formula	symmetry	system	theory	remark	result
Cl3I3K2Mn	Fmm2	-	PBEsol+DMFT	-	largest lasting moment of a d shell in the paramagnet 3.555 μB; largest instantaneous moment of a d shell 3.738 μB
intermetallic TiTaSn4	I4/mcm	neutral Sn antisite on the Ti site, 24-atom cell, from the pure elements	hybrid DFT (HSE06)	doubtful: it includes the strain energy of another functional's geometry	defect formation energy 1.1 eV
intermetallic AuCu3	Pmmm	Pd atom occupying an Au lattice site, 1 in 8	BEEF-vdW	-	density of states within about 0.4 eV of the Fermi level 0.284 states/eV per atom
AgGeLaTe3	P21/m	Sb atom occupying a Te lattice site (next to 3 Ge and 2 La), 1 in 12	mTASK	-	net spin moment of the cell 0.994 μB; largest spin moment on one atom 0.196 μB
WN2 (tungsten nitride)	Fd-3m	vanadium atom occupying a W lattice site, 6.25% V	hybrid DFT (HSE06)	-	theoretical widest gap near the Fermi level 1.278 eV; theoretical gap between filled and empty levels 0.000 eV
RbFeSe2	C2/c	As substituting for Se, 1 in 16	SCAN0	doubtful	theoretical widest gap near the Fermi level 2.015 eV; theoretical gap between filled and empty levels 2.015 eV
GeSc2Te4	I-4m2	(100) face, 8.8 Å film	DFT-LDA	-	ionization energy 5.1 eV
BaNi2Sn2O7 (barium nickel tin oxide)	I4/mmm	neutral Sn vacancy, 24-atom cell	DFT (PBEsol)	not the ground state	mean outward shift of the defect site's first shell of neighbours 0.041 Å; largest shift of a host atom 0.628 Å
FSbSrZn	P4/nmm	neutral Zn antisite on the Sb site, 32-atom cell	DFT (r2SCAN)	-	mean outward shift of the defect site's first shell of neighbours -0.129 Å; largest shift of a host atom 0.151 Å
BaCrS3 (barium chromium sulfide)	P63/mmc	(10-10) face, 17.1 Å film	hybrid DFT (HSE06)	-	work function 4.5 eV
intermetallic Fe3Al	-	slab model of the (10-10) surface, about 9 Å thick ({10-10} on the underlying hexagonal axes)	DFT (r2SCAN)	-	density of states within about 0.2 eV of the Fermi level 0.655 states/eV per atom; spin polarisation near the Fermi level -32.55 %; largest spin moment on one atom 2.712 μB
Hf3NbAl2C2 (hafnium niobium aluminum carbide)	P3m1	neutral Hf vacancy (site 3 of 3), 32-atom cell, from the pure elements	rMS-RPBEl	doubtful: it includes the strain energy of another functional's geometry	defect formation energy 6.0 eV